transition-state theory on r2SCAN+rVV10 run on a-Si3N4 surface bearing 4.3 NH2 groups and 4.3 NH groups per nm², MoO2Cl2 adsorbed on a full inhibitor layer of butylamine (bound by BuNH2 → C4H11N*; 1.7 per nm²), less one molecule per cell,, 1.16 nm² cell, gas at 10 Pa (remark: not checked against measurements; one patch of a glass that a learned potential made; the slab has a lower form; with estimated vibrations) finished: base-10 logarithm of the equilibrium fractional coverage of the intact adsorbate at 400 °C, without reactions = -1.6
transition-state theory on r2SCAN+rVV10 run on amorphous SiO2 dried to 1.4 free OH per nm², with strained Si atoms exposed, Mo(CO)6 adsorbed, 1.45 nm² cell, gas at 10 Pa (remark: not checked against measurements; one patch of a glass that a learned potential made; the slab has a lower form) finished: base-10 logarithm of the equilibrium fractional coverage of the intact adsorbate at 250 °C, without reactions = -7.6
transition-state theory on rev-vdW-DF2//r2SCAN+rVV10 run on O-terminated TiN(111) with 1 ML O on the sites of the next N layer and H on 1/3 of the O atoms, tetrakis(dimethylamido)hafnium adsorbed, 0.93 nm² cell, gas at 10 Pa (remark: not checked against measurements; a lower, reacted state exists) finished: base-10 logarithm of the equilibrium fractional coverage of the intact adsorbate at 250 °C, without reactions = -9.9
transition-state theory on optB88-vdW//r2SCAN+rVV10 run on bare W(110) slab, (cyclopentadienyl)trimethoxohafnium adsorbed on a full inhibitor layer of (dimethylamino)trimethylsilane (bound by SiMe3(NMe2) → SiC5H14N* + ½ H2; 2.0 per nm²), less one molecule per cell,, 1.48 nm² cell, gas at 10 Pa (remark: not checked against measurements; with estimated vibrations) finished: base-10 logarithm of the equilibrium fractional coverage of the intact adsorbate at 250 °C, without reactions = 0.0